MnNi₃Te₃Se (R3m) | DFT (PBEsol) (remark: doubtful: the cells may be in different spin or electronic states, so their differences needn't come from the stated change) | energy of mixing ΔE_mix (reference states: MnNi₃Se₄ and MnNi₃Te₄, both in space group P-43m): -8.953 meV atom⁻¹